Computed values

| Formula | Space group | Case | Theory | Remark | Mean outward NN displacement Δr around the defect [Å] | Largest host-atom relaxation distance [Å] |
|---|---|---|---|---|---|---|
| TaW2CN2 | P3m1 | neutral W vacancy (next to 6 N), 24-atom cell | r2SCAN | - | 0.063 | 0.132 |
| Ni5O8 | C2/m | neutral Ni vacancy (site 3 of 3), 26-atom cell | r2SCAN | not the ground state | 0.045 | 0.146 |
| CaLa2O4 | Fd-3m | neutral La vacancy defect (Vac_La), calculated in a cell of 28 atoms | PBEsol | - | 0.432 | 0.620 |
| CuInCl4 | I-4 | neutral In on the Cu site (In_Cu), calculated in a cell of 30 atoms | r2SCAN | - | 0.638 | 0.656 |
| silica | Im-3m | neutral O vacancy defect (Vac_O) (site 1 of 2), calculated in a cell of 24 atoms | HSE06 | - | -0.212 | 0.212 |
| VCr4Al | F-43m | neutral vanadium vacancy defect (Va_V), calculated in a cell of 24 atoms | r2SCAN | - | 0.004 | 0.014 |
| ordered In0.125Ga0.875P0.25As0.75 | P1 | neutral Ga on the P site (Ga_P) (site 2 of 2), calculated in a cell of 32 atoms | r2SCAN | - | 0.061 | 0.078 |
| ZrPd14Bi | P4/mmm | neutral Pd vacancy defect (Vac_Pd) (site 4 of 5), calculated in a cell of 32 atoms | r2SCAN | - | -0.044 | 0.105 |